We ran HSE06 on r²SCAN+rVV10 geometries on Sc-doped wurtzite AlN with Sc on 16.7% of cation sites ((0001) layer under equibiaxial strain of -1%, one Al40Sc8N48 special quasi-random cell, domain-wall-free polarity inversion through the h-BN-like layered structure) (remark: not checked against measurements) and found that its switching barrier is 403.8 meV per formula unit. We ran LDA on Y-doped wurtzite GaN with Y on 16.7% of cation sites ((0001) layer under equibiaxial strain of +1%, one Ga40Y8N48 special quasi-random cell, domain-wall-free polarity inversion through the h-BN-like layered structure) (remark: not checked against measurements) and found that its switching barrier is 395.6 meV per formula unit and its energy of the reversed state relative to the start, with the dopants left in place is 1.9 meV per formula unit. We ran LDA on B-doped wurtzite GaN with B on 4.17% of cation sites ((0001) film, equibiaxial strain +2%, one SQS realization (Ga46B2N48), lowest unconstrained path found for polarization switching in 48 f.u.) (remark: not checked against measurements) and found that its switching barrier is 105.9 meV per formula unit. When polar orthorhombic (Pca21) HfO2 with La on 6.25% of the cation sites, Al on 6.25% of the cation sites and compensating vacancies on 3.12% of the O sites (stress-free, one quasi-random Hf28La2Al2O62 cell, lowest unconstrained path found for polarization reversal in 32 formula units) is calculated with GGA-PBEsol (remark: not checked against measurements; the polar phase is strongly distorted; the path passes a structure below both polar states), the switching barrier is 13.4 meV per formula unit. When polar orthorhombic ZrO2 (space group 29) with cation-site Mg at 3.12% and compensating O vacancies on 1.56% of the O sublattice (0% biaxially strained (001) film, disorder represented by a single Zr31MgO63 SQS, concerted polarization flip along the tetragonal pathway) is calculated with HSE06 on r²SCAN+rVV10 geometries (remark: not checked against measurements), the switching barrier is 32.2 meV per formula unit. When HfO2 in the polar orthorhombic Pca2_1 structure with Sc replacing 6.25% of the cations and O vacancies on 1.56% (compensating) and 1.56% (uncompensated) of the O sites (zero stress, single Hf30Sc2O62 SQS, lowest-energy unconstrained switching path found, 32 f.u. reversed) is calculated with r²SCAN+rVV10 (remark: not checked against measurements; a path that begins at a vacancy wasn't tried), the switching barrier is 52.0 meV per formula unit. We ran r²SCAN on Gd-doped wurtzite AlN with Gd on 33.3% of cation sites ((0001) film, equibiaxial strain -1%, one SQS realization (Al32Gd16N48), lowest unconstrained path found for polarization switching in 48 f.u.) (remark: not checked against measurements) and found that its switching barrier is 20.7 meV per formula unit. When polar orthorhombic (Pca21) ZrO2 with Sr on 6.25% of the cation sites and compensating vacancies on 3.12% of the O sites, with the dopants filling adjacent cation planes in turn, normal to the polar phase's b axis (stress-free, Zr30Sr2O62 cell, lowest unconstrained path found for polarization reversal in 32 formula units) is calculated with GGA-PBEsol (remark: not checked against measurements), the switching barrier is 47.9 meV per formula unit.